## acid dissociation [MoF(OH)₃(H₂O)₂] ⇌ [MoF(OH)₄(H₂O)]⁻ + H⁺ in water
r2SCAN-D4/SMD//B3LYP-D4 with no outer waters and a literature proton hydration energy results
remark: the same calculation in ωB97M-V/SMD missed its lab check; the method's mean absolute error on like measurements is 4.0 log units
acidity constant pK_a at 25 °C: 7.5